Computed values

When Ba2ErRuO6 (Fm-3m) is calculated with r2SCAN meta-GGA, the spin polarisation of a current along its best direction is 0.0 %, the largest altermagnetic splitting is 0.00 eV and the mean altermagnetic splitting is 0.000 eV. When HfRhAs (Pnma) is calculated with r2SCAN meta-GGA, the net magnetic moment is 0.0 μB/atom.